{"formula": "low-cristobalite SiO₂(101) (single-silanol coverage: 4.9 nm⁻²)", "case": "band of the antisymmetric C-H stretch of CH3 bonded to N (the higher in wavenumber of 2 such; 3 modes per cell) at the reacting site after the step O-H* + HfCp(NMe2)3 → O-Hf(C5H5)(NMe2)2* + HNMe2, 1.6 nm² cell", "xc": "r²SCAN+rVV10", "remark": "such values missed their lab check in r2SCAN+rVV10; the product may have lower forms", "harmonic wavenumber (intensity-weighted mean) [cm-1]": 3099, "anharmonic wavenumber (Morse estimate) [cm-1]": 2967, "harmonic wavenumber with D in place of H [cm-1]": 2292}
{"formula": "β-Si3N4(0001) with 6.0 NH2 and 6.0 NH per nm²", "case": "band of the free N-H stretch of hydrogen-bonded NH2 bonded to Hf and Si (one mode per cell) at the reacting site after the step N-H* + Hf(OMe)4 → N-Hf(OMe)3* + MeOH, 1.5 nm² cell", "xc": "r²SCAN+rVV10", "remark": "such values missed their lab check in r2SCAN+rVV10; the product may have lower forms", "harmonic wavenumber [cm-1]": 3493, "harmonic wavenumber with D in place of H [cm-1]": 2560}
{"formula": "Si(110) with a full monolayer of H in on-top sites", "case": "band of the symmetric Hf-Cl stretch of Cl bonded to Hf (one mode per cell) at the reacting site after the step Si-H* + HfCl4 → Si-HfCl3* + HCl, 1.3 nm² cell", "xc": "rev-vdW-DF2", "remark": "the product may have lower forms", "harmonic wavenumber [cm-1]": 373}